formula  system  method  remark  result
Mo(110) surface covered by half a monolayer of oxygen on triply coordinated sites in a (2×1) pattern  (dimethylamino)trimethylsilane adsorbed, slab cell with a surface area of 1.12 nm²  transition-state theory on optB88-vdW//r2SCAN+rVV10  not checked against measurements  E_a(molecular desorption, 250 °C) in the Arrhenius rate law 0.79 eV; log10 of the rate coefficient for molecular desorption in s⁻¹ at 150 °C 9.7; log10 of the rate coefficient for molecular desorption in s⁻¹ at 250 °C 11.5; log10 of the rate coefficient for molecular desorption in s⁻¹ at 350 °C 12.7
bare Ru(0001)  pentakis(dimethylamido)tantalum adsorbed on a full inhibitor layer of acetylacetone (enol) (bound by Hacac → C5H7O2* + ½ H2; 2.5 per nm²), less one molecule per cell,, 1.57 nm² cell  transition-state theory on optB88-vdW//r2SCAN+rVV10  not checked against measurements; with estimated vibrations  E_a(molecular desorption, 250 °C) in the Arrhenius rate law 1.16 eV; log10 of the rate coefficient for molecular desorption in s⁻¹ at 150 °C 5.8; log10 of the rate coefficient for molecular desorption in s⁻¹ at 250 °C 8.5; log10 of the rate coefficient for molecular desorption in s⁻¹ at 350 °C 10.2
amorphous Si3N4 with surface densities of 4.3 NH2 and 4.3 NH per nm²  tetrakis(dimethylamido)titanium adsorbed, slab cell with a surface area of 1.16 nm²  transition-state theory on HSE06-D3(BJ)//r2SCAN+rVV10  not checked against measurements; one patch of a glass that a learned potential made; the slab has a lower form  E_a(molecular desorption, 250 °C) in the Arrhenius rate law 0.94 eV; log10 of the rate coefficient for molecular desorption in s⁻¹ at 150 °C 7.2; log10 of the rate coefficient for molecular desorption in s⁻¹ at 250 °C 9.3; log10 of the rate coefficient for molecular desorption in s⁻¹ at 350 °C 10.8; log10 of the rate coefficient for molecular desorption in s⁻¹ at 450 °C 11.8
amorphous WO3 with 4.1 OH per nm² (a model of tungsten's native oxide)  butylphosphonic acid adsorbed, 1.46 nm² cell  transition-state theory on HSE06-D3(BJ)//r2SCAN+rVV10  not checked against measurements; one patch of a glass that a learned potential made  E_a(molecular desorption, 250 °C) in the Arrhenius rate law 1.61 eV; log10 of the rate coefficient for molecular desorption in s⁻¹ at 150 °C 0.6; log10 of the rate coefficient for molecular desorption in s⁻¹ at 250 °C 4.3; log10 of the rate coefficient for molecular desorption in s⁻¹ at 350 °C 6.8; log10 of the rate coefficient for molecular desorption in s⁻¹ at 450 °C 8.6